formula & symmetry & method & result \\
\hline
TeSe2O6 & R3 & r2SCAN+rVV10 & electrons per atom (filled shells, Te 5s) 1.7; band centre from the valence band top (filled shells, Te 5s) -9.64 eV; electrons per atom (filled shells, Te 5p) 1.6; band centre from the valence band top (filled shells, Te 5p) -6.55 eV; electrons per atom (filled shells, Se 4p) 2.1; band centre from the valence band top (filled shells, Se 4p) -6.23 eV \\
LaNi4P3 & P4/mmm & r²SCAN & electrons per atom (filled shells, La 5d) 2.2; band centre from the Fermi level (filled shells, La 5d) -3.19 eV; electrons per atom (filled shells, La 4f) 0.2; band centre from the Fermi level (filled shells, La 4f) -1.94 eV; electrons per atom (filled shells, Ni 3d) 8.8; band centre from the Fermi level (filled shells, Ni 3d) -2.50 eV \\
PbBiPuO6 & P-31c & r2SCAN+U & electrons per atom (filled shells, Pb 6s) 1.8; band centre from the valence band top (filled shells, Pb 6s) -5.35 eV; electrons per atom (filled shells, Pb 6p) 0.8; band centre from the valence band top (filled shells, Pb 6p) -3.09 eV; electrons per atom (filled shells, Bi 6s) 1.8; band centre from the valence band top (filled shells, Bi 6s) -7.57 eV \\
SrIrPdGa2 & P4/nmm & r²SCAN & electrons per atom (filled shells, Ir 5d) 8.3; band centre from the Fermi level (filled shells, Ir 5d) -2.47 eV; electrons per atom (filled shells, Pd 4d) 9.4; band centre from the Fermi level (filled shells, Pd 4d) -3.39 eV; electrons per atom (filled shells, Ga 4s) 1.3; band centre from the Fermi level (filled shells, Ga 4s) -6.76 eV \\
LaRuCuGa2 & P4/nmm & r²SCAN & electrons per atom (filled shells, Cu 3d) 9.7; band centre from the Fermi level (filled shells, Cu 3d) -3.29 eV; electrons per atom (filled shells, Ga 4s) 1.2; band centre from the Fermi level (filled shells, Ga 4s) -6.39 eV; electrons per atom (filled shells, Ga 4p) 2.2; band centre from the Fermi level (filled shells, Ga 4p) -2.65 eV \\
GdCu2 & Imma & r²SCAN & electrons per atom (filled shells, Gd 5d) 2.4; band centre from the Fermi level (filled shells, Gd 5d) -2.38 eV; electrons per atom (filled shells, Gd 4f) 7.0; band centre from the Fermi level (filled shells, Gd 4f) -5.39 eV; electrons per atom (filled shells, Cu 3d) 9.7; band centre from the Fermi level (filled shells, Cu 3d) -3.21 eV \\
GaSnMoO6 & P4_2nm & r2SCAN+U & electrons per atom (filled shells, Sn 5p) 0.8; band centre from the valence band top (filled shells, Sn 5p) -4.49 eV; electrons per atom (filled shells, Mo 4d) 3.4; band centre from the valence band top (filled shells, Mo 4d) -3.83 eV; electrons per atom (filled shells, O 2p) 4.9; band centre from the valence band top (filled shells, O 2p) -2.97 eV \\
La3Ni2Sn2 & Immm & r²SCAN & electrons per atom (filled shells, La 5d) 2.1; band centre from the Fermi level (filled shells, La 5d) -1.81 eV; electrons per atom (filled shells, La 4f) 0.2; band centre from the Fermi level (filled shells, La 4f) -1.26 eV; electrons per atom (filled shells, Ni 3d) 8.9; band centre from the Fermi level (filled shells, Ni 3d) -1.63 eV \\
Sr3Ag9Ga2 & Immm & r²SCAN & electrons per atom (filled shells, Ag 4d) 9.9; band centre from the Fermi level (filled shells, Ag 4d) -4.92 eV; electrons per atom (filled shells, Ga 4s) 1.6; band centre from the Fermi level (filled shells, Ga 4s) -6.09 eV; electrons per atom (filled shells, Ga 4p) 2.7; band centre from the Fermi level (filled shells, Ga 4p) -2.53 eV \\
Cs2InBi2 & C2/m & r2SCAN+rVV10 & electrons per atom (filled shells, Cs 5p) 5.9; band centre from the Fermi level (filled shells, Cs 5p) -9.80 eV; electrons per atom (filled shells, In 5s) 1.3; band centre from the Fermi level (filled shells, In 5s) -5.41 eV; electrons per atom (filled shells, In 5p) 1.9; electrons per atom (filled shells, Bi 6s) 1.7 \\
Ba2Rh2Ga & R-3m & r2SCAN+rVV10 & electrons per atom (filled shells, Ga 4p) 2.4; band centre from the Fermi level (filled shells, Ga 4p) -2.71 eV \\
BaCo3(P2O7)2 & P21/c & r2SCAN+U & electrons per atom (filled shells, O 2p) 5.1; band centre from the valence band top (filled shells, O 2p) -3.66 eV \\
Ca4LaGa5 & P4/mmm & r²SCAN & electrons per atom (filled shells, La 5d) 2.2; band centre from the Fermi level (filled shells, La 5d) -2.00 eV; electrons per atom (filled shells, La 4f) 0.2; band centre from the Fermi level (filled shells, La 4f) -1.01 eV; electrons per atom (filled shells, Ga 4s) 1.5; band centre from the Fermi level (filled shells, Ga 4s) -5.86 eV \\
Cs2CaNiCl6 & R-3m & r2SCAN+U+rVV10 & electrons per atom (filled shells, Cs 5p) 6.0; band centre from the valence band top (filled shells, Cs 5p) -6.05 eV; electrons per atom (filled shells, Ni 3d) 8.2; band centre from the valence band top (filled shells, Ni 3d) -2.95 eV; electrons per atom (filled shells, Cl 3p) 5.7; band centre from the valence band top (filled shells, Cl 3p) -1.37 eV \\
Na5NpO4 & C2/m & r2SCAN+U & electrons per atom (filled shells, Np 6d) 1.6; band centre from the valence band top (filled shells, Np 6d) -3.95 eV; electrons per atom (filled shells, Np 5f) 3.8; band centre from the valence band top (filled shells, Np 5f) -1.18 eV; electrons per atom (filled shells, O 2p) 5.0; band centre from the valence band top (filled shells, O 2p) -3.13 eV \\
BaCa2F & Fd-3m & r2SCAN+rVV10 & electrons per atom (filled shells, Ba 5p) 6.0; band centre from the Fermi level (filled shells, Ba 5p) -14.39 eV; electrons per atom (filled shells, F 2p) 5.8; band centre from the Fermi level (filled shells, F 2p) -8.35 eV \\
Zr4RhIr & I422 & r²SCAN & electrons per atom (filled shells, Zr 4d) 3.0; band centre from the Fermi level (filled shells, Zr 4d) -1.91 eV; electrons per atom (filled shells, Rh 4d) 8.3; band centre from the Fermi level (filled shells, Rh 4d) -3.21 eV; electrons per atom (filled shells, Ir 5d) 7.9; band centre from the Fermi level (filled shells, Ir 5d) -3.42 eV \\
TiMo(PO4)3 & R3c & r2SCAN+U & electrons per atom (filled shells, Ti 3d) 1.9; band centre from the valence band top (filled shells, Ti 3d) -4.90 eV; electrons per atom (filled shells, Mo 4d) 3.5; band centre from the valence band top (filled shells, Mo 4d) -5.12 eV; electrons per atom (filled shells, P 3p) 1.0; band centre from the valence band top (filled shells, P 3p) -6.20 eV \\
NpAm2O6 & P-3m1 & r2SCAN+U & electrons per atom (filled shells, Am 5f) 6.0; band centre from the Fermi level (filled shells, Am 5f) -1.39 eV; electrons per atom (filled shells, O 2p) 4.7; band centre from the Fermi level (filled shells, O 2p) -3.46 eV \\
YFe3Si2 & P6_3/mmc & r²SCAN & electrons per atom (filled shells, Y 4d) 2.2; band centre from the Fermi level (filled shells, Y 4d) -2.35 eV; electrons per atom (filled shells, Fe 3d) 6.9; band centre from the Fermi level (filled shells, Fe 3d) -2.55 eV; electrons per atom (filled shells, Si 3p) 3.2; band centre from the Fermi level (filled shells, Si 3p) -3.60 eV \\
Sc3Hf2TiN6 & C2/m & r²SCAN & electrons per atom (filled shells, N 2p) 4.2; band centre from the Fermi level (filled shells, N 2p) -4.86 eV \\
NiTi6N4 & Cmcm & r²SCAN & electrons per atom (filled shells, Ni 3d) 8.8; band centre from the Fermi level (filled shells, Ni 3d) -2.61 eV; electrons per atom (filled shells, Ti 3d) 2.7; band centre from the Fermi level (filled shells, Ti 3d) -3.00 eV; electrons per atom (filled shells, N 2p) 4.2; band centre from the Fermi level (filled shells, N 2p) -5.46 eV \\
ScCrRh4In2 & P4/mmm & r²SCAN & electrons per atom (filled shells, In 5s) 1.1; band centre from the Fermi level (filled shells, In 5s) -6.47 eV; electrons per atom (filled shells, In 5p) 2.2; band centre from the Fermi level (filled shells, In 5p) -3.46 eV \\
Ti4PdIn5 & P4/mmm & r²SCAN & electrons per atom (filled shells, Ti 3d) 2.9; band centre from the Fermi level (filled shells, Ti 3d) -1.21 eV; electrons per atom (filled shells, Pd 4d) 9.4; band centre from the Fermi level (filled shells, Pd 4d) -3.19 eV; electrons per atom (filled shells, In 5s) 1.1; band centre from the Fermi level (filled shells, In 5s) -6.31 eV \\
BaIr2Sn2 & I4/mmm & r²SCAN & electrons per atom (filled shells, Sn 5p) 2.8; band centre from the Fermi level (filled shells, Sn 5p) -3.47 eV \\
ZrNbAlC & P6_3mc & r²SCAN & electrons per atom (filled shells, C 2p) 3.2; band centre from the Fermi level (filled shells, C 2p) -3.89 eV \\
CsCoRhF6 & Imma & r2SCAN+U & electrons per atom (filled shells, Cs 5p) 6.0; band centre from the valence band top (filled shells, Cs 5p) -7.04 eV; electrons per atom (filled shells, Co 3d) 7.1; band centre from the valence band top (filled shells, Co 3d) -2.26 eV; electrons per atom (filled shells, Rh 4d) 7.1; band centre from the valence band top (filled shells, Rh 4d) -2.09 eV \\
Ti2AuAl2 & P4/mbm & r²SCAN & electrons per atom (filled shells, Ti 3d) 2.9; band centre from the Fermi level (filled shells, Ti 3d) -1.44 eV; electrons per atom (filled shells, Au 5d) 9.5; band centre from the Fermi level (filled shells, Au 5d) -5.73 eV; electrons per atom (filled shells, Al 3p) 2.5; band centre from the Fermi level (filled shells, Al 3p) -3.23 eV \\
orthorhombic zinc tin nitride & Pna2_1 & r²SCAN & electrons per atom (filled shells, Zn 3d) 10; band centre from the valence band top (filled shells, Zn 3d) -5.33 eV; electrons per atom (filled shells, Sn 5s) 1.0; band centre from the valence band top (filled shells, Sn 5s) -8.60 eV; electrons per atom (filled shells, Sn 5p) 1.2; band centre from the valence band top (filled shells, Sn 5p) -3.83 eV \\
Ca2ZrTiO6 & P2_1/c & r²SCAN & electrons per atom (filled shells, Zr 4d) 1.8; band centre from the valence band top (filled shells, Zr 4d) -2.75 eV; electrons per atom (filled shells, Ti 3d) 1.9; band centre from the valence band top (filled shells, Ti 3d) -2.78 eV; electrons per atom (filled shells, O 2p) 5.1; band centre from the valence band top (filled shells, O 2p) -1.68 eV \\
In2Ga4Al & Cmmm & r²SCAN & electrons per atom (filled shells, In 5s) 1.2; band centre from the Fermi level (filled shells, In 5s) -4.76 eV; electrons per atom (filled shells, In 5p) 1.7; band centre from the Fermi level (filled shells, In 5p) -3.67 eV; electrons per atom (filled shells, Ga 4s) 1.3; band centre from the Fermi level (filled shells, Ga 4s) -5.13 eV \\
Ca2IrCu3Ga4 & P-4m2 & r²SCAN & electrons per atom (filled shells, Ir 5d) 8.2; band centre from the Fermi level (filled shells, Ir 5d) -2.69 eV; electrons per atom (filled shells, Cu 3d) 9.7; band centre from the Fermi level (filled shells, Cu 3d) -3.38 eV; electrons per atom (filled shells, Ga 4s) 1.3; band centre from the Fermi level (filled shells, Ga 4s) -6.52 eV \\